Crystal; Space group; System; Method; Remark; Result
SrZnCdGa2; C2, no. 5; -; PBEsol; -; density of states within about 0.4 eV of the Fermi level 0.347 states/eV per atom
Ti2WMoTe8; Pmm2, no. 25; Nb-on-Mo substitution, substituted fraction x = 1/4; rVV10; -; "lattice constant a 3.679 Å; lattice constant b 13.89 Å; lattice constant c 6.452 Å; mean distance from the doped site to its 6 nearest neighbours 2.832 Å; change in volume per atom 0.496 %"
In2Ga2AlN5; Cm, no. 8; As-on-N substitution (next to 2 Ga and 2 In), substituted fraction x = 1/25; HSE06; -; substitution energy 2.41 eV
Al3As2Sb; P63mc, no. 186; -; PBEsol; -; "transverse speed of sound in a polycrystal 2.940 km/s; elastic Debye temperature 334.0 K"
Ta2CoIrGe2; Pmc21, no. 26; -; r2SCAN; -; formation energy -0.44 eV/atom
Mg3Hf3Zr; P63/m, no. 176; neutral missing Mg atom, supercell of 28 atoms; r2SCAN; -; "mean outward shift of the defect site's first shell of neighbours -0.004 Å; largest shift of a host atom 0.057 Å"
MgPt2Al(100) slab; I4/mmm, no. 139; 4.1 Å thick layer; HSE03+SOC; -; calculated band gap 0.00 eV
Al2SiSe; I-42d, no. 122; -; HSE03; -; calculated band gap 1.62 eV
Y6In2NO; Fm-3m, no. 225; neutral missing Y atom, supercell size: 40 atoms, reference: pure elements; r2SCAN; -; formation energy 1.33 eV
Mn2Ge; -; slab cut parallel to the (10-10) plane, approximately 14 Å thick, with Ti on the outermost Mn sites; BEEF-vdW; -; work function 4.04 eV
MgIn2HfO6; R3, no. 146; Ga-on-In substitution (site 1 of 2), substituted fraction x = 1/8; r2SCAN+SOC; -; "calculated widest gap near the Fermi level 3.343 eV; calculated gap between filled and empty levels 3.343 eV"
keatite (SiO2); -; Zn-on-Si substitution (site 1 of 2), substituted fraction x = 1/12; r2SCAN; -; substitution energy 9.38 eV
TiTa5Ni2; P-4m2, no. 115; -; PET-OMat-S (machine-learned potential); -; bulk modulus 179 GPa
W3VS5Se3; P3m1, no. 156; neutral S-on-Se antisite (site 3 of 3), supercell of 36 atoms; r2SCAN; -; "density of states within about 0.4 eV of the Fermi level 0.101 states/eV per atom; spin polarisation near the Fermi level -41.17 %; net spin moment of the cell 2.905 μB; largest spin moment on one atom 0.971 μB"
BaScAs(101) slab; P4/nmm, no. 129; 15.9 Å thick layer; optB88-vdW; doubtful: it includes the strain energy of another functional's geometry; surface energy 0.86 J/m2
Cr5MnSi2; P-4m2, no. 115; neutral Si-on-Cr antisite (site 2 of 2), supercell of 32 atoms; HSE06; -; density of states within about 0.4 eV of the Fermi level 0.489 states/eV per atom
Rh5Al; -; (101) film, about 11 Å thick ({331} on the underlying cubic axes), with Co for the outermost Rh; r2SCAN; -; "density of states within about 0.2 eV of the Fermi level 1.007 states/eV per atom; spin polarisation near the Fermi level 1.74 %; largest spin moment on one atom 2.214 μB"
Sc4GeSe3; I4/mmm, no. 139; -; r2SCAN; -; "lattice constant a 5.463 Å; lattice constant c 11.01 Å"
Na3CoO2(100) slab; P42/mnm, no. 136; 4.6 Å thick layer; PBEsol; -; magnetic moment 0.33 μB/atom
Tl2RuCl2Br4(110) slab; C2/m, no. 12; 17.0 Å thick layer; HSE06; -; calculated band gap 1.17 eV
Co8CuIrAl10; P2/m, no. 10; -; r2SCAN; -; volume 11.7 Å³/atom
W2B3; Imm2; -; revTPSS; -; density of states within about 0.4 eV of the Fermi level 0.268 states/eV per atom
Co3GaAl2; P4/mmm; Cu substituting for Ga, 1 in 4; PBEsol+DMFT; -; "largest lasting moment of a d shell in the paramagnet 0.134 μB; largest instantaneous moment of a d shell 1.347 μB"
ZnBF5; C2/c; Au substituting for Zn, 1 in 4; r2SCAN+D4; doubtful: it includes the strain energy of another functional's geometry; substitution energy 5.22 eV
Cu3Au-type NbIr3(311) slab; -; 4.7 Å thick layer; BLYP; doubtful: it includes the strain energy of another functional's geometry; surface energy 2.49 J/m2
ScHfN2; R-3m, no. 166; -; PET-OMat-S (machine-learned potential); -; lowest optical phonon at the zone centre (negative if imaginary) 173.1 cm⁻¹
PdSeO3; -; neutral missing Se atom in a sheet, supercell size: 40 atoms, reference: pure elements; r2SCAN; -; formation energy 3.28 eV
BaAg2GaGe; P4/nmm; (100) surface, 6.8 Å film; HSE06; doubtful: it includes the strain energy of another functional's geometry; surface energy 0.73 J/m2
Cd3O2Cl2(001) slab; P21/c, no. 14; 6.0 Å thick layer; LDA; -; electron affinity 5.11 eV
SrLaAg2Ge2; P-3m1; (11-20) surface, 9.1 Å film; PBEsol; -; surface energy 1.09 J/m2
Na3Ca2TaO6; Fddd; neutral Ca vacancy, 24-atom cell; HSE12s; -; "calculated widest gap near the Fermi level 3.247 eV; calculated gap between filled and empty levels 1.966 eV; net spin moment of the cell 2 μB; largest spin moment on one atom 0.720 μB"
AgAlTe2; -; slab cut parallel to the (010) plane, ≈9-Å-thick layer, film plane {110} in the underlying cubic frame, outermost Te exchanged for S; HSE06+BSE; -; "binding energy of the lowest direct exciton 0.590 eV; energy of the lowest bright exciton 1.719 eV"